Calculated properties

| formula | symmetry | system | theory | remark | result |
|---|---|---|---|---|---|
| tetragonal Mg2TiO4 | - | H interstitial (H(i)) | derived from HSE06, and from the study of a defect (r²SCAN, against HSE06's band edges, with one trapped carrier's self-interaction removed), and from the study of a defect (r²SCAN, against HSE06's band edges) | - | H⁺ formation energy at the hydrogen donor level 1.98 eV |
| molybdenum telluride Mo2Te3 | C2/m | - | rev-vdW-DF2 | - | ΔE_f -0.18 eV per atom |
| TlAg14In7Ga6O28 | P-3 | - | r²SCANh | - | magnetic moment 0.00 μB per atom |
| intermetallic Y5RhSn4 | Cmcm | - | r²SCAN | - | bulk modulus B_0 71 GPa |
| Bi2S | P-3m1 | (0001) surface | r²SCAN+rVV10 | - | work function φ 5.25 eV |
| KNb12C6O6 | P-31m | - | r²SCAN | - | calculated density 6.14 g/cc; decomposition energy (negative if stable) 33 meV/atom; energy of cohesion 7.07 eV per atom; total DOS at the Fermi energy 0.23 per eV per atom |
| intermetallic TaRh3Al2(102) surface | P4/mmm | - | r²SCAN | - | work function φ 4.56 eV |
| tungsten technetium silicide W7TcSi2 | P4/mmm | - | r²SCAN | - | mean atomic volume 15.0 Å³ per atom |
| intermetallic Mn20Co59 | I-4 | H interstitial (H(i)) | r²SCAN | - | binding energy (BE) of one additional H atom 0.13 eV; relaxation volume of one H interstitial 1.6 Å³; ΔM_tot of the cell on adding one H atom -0.12 Bohr magnetons; decrease in total magnetic moment on adding one H atom 0.12 Bohr magnetons |
| CaCu3Pt2Ru2O12 | Pmmn | - | r²SCAN | - | ΔE_f -1.10 eV per atom |
| intermetallic NaThPd6 | P4/mmm | He interstitial (He(i)) | r²SCAN | - | binding energy (BE) of one additional He atom -2.09 eV; relaxation volume of one He interstitial 9.1 Å³; ΔM_tot of the cell on adding one He atom 0.00 Bohr magnetons |
| MgAlSi10BO24 | P1 | - | r²SCAN | - | G 17 GPa; elastic modulus 45 GPa |
| Co2O3 | R-3c | (01-12) surface, no spin | r²SCAN+U | - | surface energy 1.86 J m⁻² |
| SnTe | Pnma | - | vdW-DF3-opt2 | - | magnetic moment 0.00 μB per atom |
| calcium lanthanum manganese oxide Ca2La2Mn2O9 | P321 | - | HSE | - | calculated smallest valence-to-conduction band separation at the same k-point 4.18 eV; decomposition energy (negative if stable) 21 meV/atom |
| Sr4Cd2As2Se3 | P63/mmc | - | r²SCAN+rVV10 | - | magnetic moment 0.00 μB per atom |
| intermetallic MnFe3Al4 | Im-3m | spin polarization neglected | r²SCAN | - | calculated density 5.90 g/cc; energy of cohesion 3.95 eV per atom; total DOS at the Fermi energy 1.34 per eV per atom |
| copper magnesium oxide CuMg4O5 | P-1 | - | r²SCAN+U | - | mean atomic volume 9.3 Å³ per atom |
| Ba2IrNbO6 | Fm-3m | - | HSE06 with spin-orbit coupling | - | HSE06 Rashba fraction of the CBM spin texture 0.00 %; valley splitting at the valence band maximum (HSE06) 0.000 meV; HSE06 lowest direct band gap minus fundamental band gap, both including spin–orbit coupling 0.06 eV |
| intermetallic LiNi5Sn3(201) surface | Cmcm | spin polarization neglected | r²SCAN | perhaps lowered by a distortion | surface energy 0.98 J m⁻² |
| FePd5 | Cmmm | (010) surface | r²SCAN | - | surface energy 1.64 J m⁻² |
| silver vanadium oxide Ag11V4O16 | P1 | - | r²SCAN+U | - | maximum local magnetic moment 0.06 Bohr magnetons; net magnetization 0.01 T; absolute value of the spin polarization at E_F 22 % |
| calcium magnesium palladium oxide Ca24Mg7PdO32 | C2/m | (11-2) surface | r²SCAN | may be polar | surface energy 1.37 J m⁻² |
| beryllium gallium selenide BeGa2Se4 | I-4 | (100) surface, slab: large | the study of adsorption in HSE06+D4 (starting from r²SCAN+rVV10's structures) | - | energy of adsorption of CO from the D4-corrected HSE06 hybrid functional -0.84 eV |